Simulation summary

Compound & System & Method & Remark & Result \\
\hline
monoclinic HfO2 & substitutional Mg on the Hf site next to substitutional C on the O site, charge 0, at a 3-fold site of O, C1 symmetry, local vibrational mode: the only one, mainly a stretch of O-C & HSE06 at r2SCAN's lattice & its lab check passed, but had no case like this & harmonic vibrational frequency 1302 cm^-1 \\
otherwise H-terminated Si(001)-2×1 & gain peak (mostly the symmetric Sn-H stretch of SnH3 bonded to Ge) in the infrared difference spectrum (after less before, reacting groups only, field normal to the surface, 20 cm-1 line width) of the step SnH4(g) → SnH3* + H* (at the two atoms of one dimer (bare Ge and bare Ge)), cell covering 2.4 square nanometres & r2SCAN+rVV10 & the product may have lower forms & harmonic frequency 1900 cm^-1 \\
α-cristobalite SiO2(101) with 4.9 single silanols per nm² & band of the antisymmetric Si-H stretch of SiH2 bonded to I and O (one mode per cell) at the reacting site after the step O-H* + SiH2I2 → O-SiH2I* + HI, 1.6 nm² cell & rev-vdW-DF2 & such values missed their lab check in r2SCAN+rVV10; the product may have lower forms & harmonic frequency 2209 cm^-1 \\
NH2/NH-terminated amorphous Si3N4 (4.3 NH2/nm², 4.3 NH/nm²) & band of the antisymmetric N-H stretch of weakly hydrogen-bonded NH2 bonded to Si (mixed with the symmetric N-H stretch of hydrogen-bonded NH2 bonded to Si; one mode per cell), cell covering 1.2 square nanometres & r2SCAN+rVV10 & such values missed their lab check in r2SCAN+rVV10; one small patch, and a learned potential made the glass & harmonic frequency 3519 cm^-1; harmonic wavenumber after deuteration (H → D) 2589 cm^-1 \\